First-principles data

PBEsol gives cubic MgTiIrGa [F-43m] (+2% uniaxial strain along [111], other dimensions held) a strain energy of 4.892 meV/atom and an applied uniaxial stress (σ > 0 for tension) of 5.605 GPa. rVV10 predicts that monoclinic HfSn2S4Se2 [Cm] (-2.4% biaxial strain in the (001) plane) has a strain energy of 11.65 meV/atom and a direction-averaged in-plane stress σip (positive for tension) of -3.259 GPa. r2SCAN predicts that tetragonal CaPb2SnTe4 [P4/mmm] (-2.4% biaxial strain in the (001) plane) has a strain energy of 15.87 meV/atom and a direction-averaged in-plane stress σip (positive for tension) of -3.346 GPa. PET-OMat-S (machine-learned potential) predicts that MgBeSn2P2As2 [P1] (+3% biaxial strain in the (001) plane) has a strain energy of 11.08 meV/atom and a direction-averaged in-plane stress σip (positive for tension) of 2.337 GPa. r2SCAN gives monoclinic LiCdInSe3 [Cm] (+2.4% biaxial strain in the (001) plane, other dimensions held) a strain energy of 8.141 meV/atom and a direction-averaged in-plane stress σip (positive for tension) of 1.899 GPa. r2SCAN+D3(BJ)-ATM gives monoclinic BaAgAuF6 [C2] (+2.25% shear strain between [001] and [010]) a strain energy of 0.017 meV/atom and a shear stress component of 0.016 GPa. r2SCAN+D3(BJ)-ATM gives tetragonal K2Ba2BiSb [P-4m2] (-2.25% biaxial strain in the (100) plane) a strain energy of 5.300 meV/atom and a direction-averaged in-plane stress σip (positive for tension) of -0.817 GPa. SevenNet-l3i5 (machine-learned potential) gives CdI2-type palladium ditelluride (+1% uniaxial strain along [11-20]) a strain energy of 0.344 meV/atom and an applied uniaxial stress (σ > 0 for tension) of 0.452 GPa. Stillinger-Weber (force field) predicts that HgZn2Te3 [P3m1] (+1.2% shear strain between [1-100] and [11-20]) has a strain energy of 0.281 meV/atom and a shear stress component of 0.250 GPa. MACE-MPA-0 (machine-learned potential) gives tetragonal Pt2NiGa [P4/mmm] (+4.5% shear strain between [001] and [100]) a strain energy of 7.817 meV/atom and a shear stress component of 3.984 GPa. PET-OMat-S (machine-learned potential) gives rutile hafnium oxide (+2% biaxial strain in the (001) plane) a strain energy of 11.03 meV/atom and a direction-averaged in-plane stress σip (positive for tension) of 6.764 GPa. HSE06 gives Sn3Ge5 [P-4m2] (-0.75% biaxial strain in the (110) plane) a strain energy of 1.007 meV/atom and a direction-averaged in-plane stress σip (positive for tension) of -0.804 GPa. PET-OMat-S (machine-learned potential) predicts that triclinic MgCdSn2P2As2 [P1] (+1.5% uniaxial strain along [100]) has a strain energy of 0.902 meV/atom and an applied uniaxial stress (σ > 0 for tension) of 0.700 GPa. LDA gives trigonal CdZnSeTe [P3m1] (-3% biaxial strain in the (0001) plane) a strain energy of 14.55 meV/atom and a direction-averaged in-plane stress σip (positive for tension) of -2.861 GPa. GFN1-xTB (tight binding) predicts that orthorhombic Al3P2As [Imm2] (+1% biaxial strain in the (100) plane) has a strain energy of 1.828 meV/atom and a direction-averaged in-plane stress σip (positive for tension) of 1.348 GPa. PBEsol gives tetragonal Ge3Si5 [P-4m2] (+3.6% biaxial strain in the (110) plane, other dimensions held) a strain energy of 30.80 meV/atom and a direction-averaged in-plane stress σip (positive for tension) of 6.064 GPa. PET-MAD-S 1.6 (machine-learned potential) gives orthorhombic zinc germanium nitride [Pna21] (+1% uniaxial strain along [100]) a strain energy of 0.959 meV/atom and an applied uniaxial stress (σ > 0 for tension) of 2.726 GPa. PBEsol gives LaPtSbO6 [P312] (+1.6% biaxial strain in the (0001) plane) a strain energy of 5.303 meV/atom and a direction-averaged in-plane stress σip (positive for tension) of 3.833 GPa. LDA gives orthorhombic rubidium hydrosulfide (RbHS) [Cmcm] (+2% biaxial strain in the (001) plane, other dimensions held) a strain energy of 1.789 meV/atom and a direction-averaged in-plane stress σip (positive for tension) of 0.684 GPa. EAM (force field) gives rhombohedral Pt3Au2 [R-3m] (+4.5% shear strain between [11-20] and [0001]) a strain energy of 4.348 meV/atom and a shear stress component of 1.808 GPa. PBEsol gives HfRuIrAl [F-43m] (+1% uniaxial strain along [111]) a strain energy of 1.310 meV/atom and an applied uniaxial stress (σ > 0 for tension) of 2.928 GPa. PET-OMat-S (machine-learned potential) predicts that rhombohedral BaHfBi2 [R-3m] (+2% biaxial strain in the (0001) plane, other dimensions held) has a strain energy of 7.667 meV/atom and a direction-averaged in-plane stress σip (positive for tension) of 1.678 GPa. LDA gives cubic TaPtAl [F-43m] (-2.4% uniaxial strain along [110]) a strain energy of 7.463 meV/atom and an applied uniaxial stress (σ > 0 for tension) of -5.448 GPa. PET-OMat-S (machine-learned potential) predicts that monoclinic Zn3PI3 [Pm] (-1.2% uniaxial strain along [100]) has a strain energy of 0.749 meV/atom and an applied uniaxial stress (σ > 0 for tension) of -0.647 GPa. r2SCAN+rVV10 gives 2H-tungsten ditelluride (-1% uniaxial strain along [0001]) a strain energy of 0.409 meV/atom and an applied uniaxial stress (σ > 0 for tension) of -0.467 GPa. PBEsol gives SrCaGe2Se4 [P2/m] (+2.4% biaxial strain in the (001) plane) a strain energy of 7.106 meV/atom and a direction-averaged in-plane stress σip (positive for tension) of 1.863 GPa. LDA gives chalcopyrite ZnGeP2 [I-42d] (-0.5% biaxial strain in the (110) plane) a strain energy of 0.572 meV/atom and a direction-averaged in-plane stress σip (positive for tension) of -0.968 GPa. PBEsol predicts that trigonal Be3Hg2ZnS6 [P3m1] (-3.6% biaxial strain in the (0001) plane, other dimensions held) has a strain energy of 24.91 meV/atom and a direction-averaged in-plane stress σip (positive for tension) of -6.552 GPa. TPSS predicts that PbO [Imm2] (+0.8% biaxial strain in the (001) plane) has a strain energy of 0.584 meV/atom and a direction-averaged in-plane stress σip (positive for tension) of 0.569 GPa. PBEsol gives orthorhombic BaSrCdAs2 [Cmc21] (-3% biaxial strain in the (001) plane) a strain energy of 15.43 meV/atom and a direction-averaged in-plane stress σip (positive for tension) of -2.870 GPa. WC predicts that rhombohedral Mg5ZnO6 [R32] (-1% biaxial strain in the (0001) plane) has a strain energy of 1.826 meV/atom and a direction-averaged in-plane stress σip (positive for tension) of -2.604 GPa. PBEsol predicts that 2H-SiC [P63mc] (-1.5% biaxial strain in the (11-20) plane) has a strain energy of 8.888 meV/atom and a direction-averaged in-plane stress σip (positive for tension) of -8.575 GPa.